Simulation summary

compound & space group & theory & remark & volume [Å³/atom] \\
\hline
NaInGeF₆ & P312, No. 149 & LDA & doubtful: it relaxed to a cell whose proportions differ from the given one's by over 8% & 15.1 \\